formula & system & functional & remark & result \\
\hline
amorphous SiO2 with 4.1 OH per 100 Å² of surface & reaction O-H* + SiH3Cl → O-SiH3* + HCl, 1.45 nm² cell & rev-vdW-DF2//r²SCAN+rVV10 & r2SCAN+rVV10 missed its lab check on barriers; one patch of a glass that a learned potential made; the reference surface relaxed to a lower form; the slab has a lower form & ΔE‡ relative to the separated reactants 0.49 eV \\
amorphous Al2O3 with 7.2 OH per 100 Å² of surface & reaction O-[C4H12NSi]* + WF6 → O-WF5* + [C4H12NSi]F at a full inhibitor layer of bis(dimethylamino)dimethylsilane (bound by SiMe2(NMe2)2 + H* → SiC4H12N* + C2H7N; 1.8 per nm²), 1.11 nm² cell & HSE06-D3(BJ)//r²SCAN+rVV10 & not checked against measurements; an unconfirmed saddle; one patch of a glass that a learned potential made; the slab has a lower form & ΔE‡ relative to the separated reactants 0.98 eV; ΔE‡ (from the adsorbed state) 1.39 eV \\
amorphous HfO2 with 6.7 OH per 100 Å² of surface & reaction O-H* + HfCp2Me2 → O-Hf(C5H5)2Me* + CH4 (HfCp2Me2 = bis(cyclopentadienyl)dimethylhafnium) at a full inhibitor layer of butanethiol (bound by BuSH + OH* → C4H9S* + H2O; 3.3 per nm²), 1.19 nm² cell & rev-vdW-DF2//r²SCAN+rVV10 & not checked against measurements; a spectator ligand has slipped on or left its metal; a surface atom is drawn up, over an unknown barrier; an unconfirmed saddle; one patch of a glass that a learned potential made & ΔE‡ relative to the separated reactants 1.65 eV; ΔE‡ (from the adsorbed state) 2.26 eV; change in transition-state energy on inhibition, inhibited minus uninhibited, most favourable site on each surface 1.92 eV \\
amorphous Si3N4 with 4.3 NH2 and 4.3 NH per nm² & reaction [C4H10O3Si]H* + HfCl4 → [C4H10O3Si]HfCl3* + HCl at a full inhibitor layer of butyltrihydroxysilane (bound by Si(nBu)(OH)3 + NH2* → SiC4H11O3* + NH3; 3.4 per nm²), 1.16 nm² cell & optB88-vdW//r²SCAN+rVV10 & not checked against measurements; from a constrained structure, not a true saddle; its edge-sharing tetrahedra may be unusually reactive; one patch of a glass that a learned potential made; the slab has a lower form; the top may be a constrained point on the way into the layer & ΔE‡ relative to the separated reactants -0.69 eV \\
bare Ru(0001) & reaction Ru(acac)2(CO)2 → Ru(acac)(CO)2* + acac* (Ru(acac)2(CO)2 = bis(acetylacetonato)dicarbonylruthenium), 1.57 nm² cell & RPBE//r²SCAN+rVV10 & r2SCAN+rVV10 missed its lab check on barriers; a higher saddle may lie on the way; crowded by its periodic images & ΔE‡ relative to the separated reactants 1.15 eV \\
pristine W(110) & reaction MoCl5 → MoCl4* + Cl* at a full inhibitor layer of aniline (bound by aniline → C6H6N* + ½ H2; 2.0 per nm²), 1.48 nm² cell & optB88-vdW//r²SCAN+rVV10 & not checked against measurements; an unconfirmed saddle; its electronic state is in doubt; other bonds change too & ΔE‡ relative to the separated reactants -4.51 eV; change in transition-state energy on inhibition, inhibited minus uninhibited, most favourable site on each surface 1.48 eV \\